Formula; Symmetry; Method; Optical absorption per unit volume of a small spherical particle in water between 400 and 700 nm [μm²/μm³]; Optical absorption per unit volume of a small spherical particle in water between 700 and 1350 nm [μm²/μm³]
Mg3Ag4Zn2; C2/m, no. 12; r²SCAN; 18; 1.6
Sc12Pt6Bi; Im-3; r²SCAN; 17; 4.7
hR24-WB3; R-3m; r²SCAN; 7.1; 5.9
Mg6Ga10Al; P-31m; r²SCAN; 5.1; 1.3
CaNi3AlB; P6/mmm; r²SCAN; 23; 5.2
Pd8AlSe2; C2/m, no. 12; r²SCAN; 19; 4.8
AcThPt2; R-3m, no. 166; r²SCAN; 23; 3.5
Y3RuZn; Fmmm, no. 69; r²SCAN; 16; 5.8
ScCu3Ga2; P63/mmc, no. 194; r²SCAN; 16; 4.4
Ba2Pd2Ga; R-3m, no. 166; r2SCAN+rVV10; 29; 8.2
MgZrPt4Zn2; P4/mmm, no. 123; r²SCAN; 16; 5.7
Sm2Te5; Cmcm, no. 63; r2SCAN+rVV10; 21; 3.5
La2SiTe; R-3m, no. 166; r2SCAN+rVV10; 13; 6.8
Mg3HfPt4; Pmma, no. 51; r²SCAN; 18; 4.2
V3SiC; Cmcm, no. 63; r²SCAN; 15; 4.3
Ir3Ga4; R-3m, no. 166; r²SCAN; 19; 6.5
Y3Ni4Si4; Immm; r²SCAN; 14; 5.4
LaPt2Ga; P63/mmc, no. 194; r²SCAN; 19; 6.7
Ca3Cd2In; Cmmm, no. 65; r²SCAN; 28; 8.6
MgPtSn2; Cmcm; r²SCAN; 12; 4.0
Sr6AgZn5; Cmmm, no. 65; r²SCAN; 38; 7.0
HfRuRhZn; Pmmm, no. 47; r²SCAN; 10; 7.4
RhPtSb; F-43m; r²SCAN; 19; 5.8
NpSn3; Pm-3m, no. 221; r²SCAN; 13; 3.1